CuSnO3 in Cc, no. 9
functional: r2SCAN
net magnetic moment μ: 0.00 μB per atom

K2Ag4S3 in C2/m, no. 12
functional: r2SCAN
net magnetic moment μ: 0.00 μB per atom

Ca(OH)2 in Fdd2, no. 43
functional: r2SCAN+rVV10
net magnetic moment μ: 0.00 μB per atom

RbPb in C2/c, no. 15
functional: r2SCAN
net magnetic moment μ: 0.00 μB per atom

ordered IrSeBr0.5Cl0.5 in Pmm2, no. 25
functional: r2SCAN+rVV10
net magnetic moment μ: 0.00 μB per atom

K3MoN3 in C2/m, no. 12
functional: PBE
net magnetic moment μ: 0.00 μB per atom

Ti2SnB in R3m, no. 160
functional: r2SCAN
net magnetic moment μ: 0.00 μB per atom

MnCrTe2 in Pmma
functional: PBE
net magnetic moment μ: 0.00 μB per atom

β-Mg2P2O7 in C2/m, no. 12
functional: PBE
net magnetic moment μ: 0.00 μB per atom

Ca3CoMnO6 in C2/c
functional: r2SCAN+U
net magnetic moment μ: 0.00 μB per atom

CeIBr2 in Cmcm
functional: r2SCAN+U
remark: the magnetic order is undecided
net magnetic moment μ: 0.25 μB per atom

BaCuF4 in R-3, no. 148
functional: PBE
net magnetic moment μ: 0.17 μB per atom

Li4Co3H12 in Im-3m, no. 229
functional: r2SCAN
net magnetic moment μ: 0.05 μB per atom

Fe4NiP in C2/m, no. 12
functional: r2SCAN
net magnetic moment μ: 1.81 μB per atom

NiMnF5 in Immm, no. 71
functional: r2SCAN+U
net magnetic moment μ: 0.00 μB per atom

KRh2As2 in I4/mmm
functional: r2SCAN
net magnetic moment μ: 0.00 μB per atom

MoSBr in F-43m, no. 216
functional: r2SCAN
net magnetic moment μ: 0.00 μB per atom

Y6FeTe2 in P-62m, no. 189
functional: PBE
net magnetic moment μ: 0.06 μB per atom

LaEuTi2O6 in Imm2, no. 44
functional: r2SCAN
remark: the magnetic order is undecided
net magnetic moment μ: 0.66 μB per atom

GdAgCuI5 in C2, no. 5
functional: r2SCAN
net magnetic moment μ: 0.88 μB per atom

AuMo3S6 in P-6m2
functional: r2SCAN+rVV10
net magnetic moment μ: 0.00 μB per atom

NaCuO in I4/mmm, no. 139
functional: r2SCAN+rVV10
net magnetic moment μ: 0.00 μB per atom

Na2Rh3PdB4 in C222
functional: r2SCAN
net magnetic moment μ: 0.00 μB per atom

Co2BeB2 in Immm
functional: PBE
net magnetic moment μ: 0.00 μB per atom

KCuMn3S4 in Ima2, no. 46
functional: PBE
net magnetic moment μ: 0.00 μB per atom

CsAl2F7 in Cmcm
functional: r2SCAN+rVV10
net magnetic moment μ: 0.00 μB per atom

Ba2CePaO6 in C2/m, no. 12
functional: r2SCAN
remark: the magnetic order is undecided
net magnetic moment μ: 0.10 μB per atom

Li4SnS4 in Fmm2, no. 42
functional: PBEsol
net magnetic moment μ: 0.00 μB per atom

K2MoF5 in P4/mmm, no. 123
functional: r2SCAN+U
net magnetic moment μ: 0.00 μB per atom

ScTeBr in R3m, no. 160
functional: r2SCAN+rVV10
net magnetic moment μ: 0.00 μB per atom

Y2CSe in R-3m, no. 166
functional: r2SCAN
net magnetic moment μ: 0.00 μB per atom

CsOH in Cmc2_1, no. 36
functional: r2SCAN+rVV10
net magnetic moment μ: 0.00 μB per atom